Crystal & Method & Remark & Segregation energy referenced to the solute's lowest-energy site in bulk Rh (negative values favor segregation) [eV] \\
\hline
diffusive transport of titanium along the Σ3[1$\bar{1}$0](112) symmetric tilt GB in rhodium (fcc) & RPBE & the same calculation in r2SCAN missed its lab check & -0.08 \\